{"compound": "Re3WS6Se2", "space_group": "P3m1", "method": "SevenNet-0 (machine-learned potential)", "remark": "doubtful: it includes the strain energy of another functional's geometry", "energy relative to the composition-weighted average of W2S3Se and Re2S3Se in their P3m1 forms [meV/atom]": 25.18}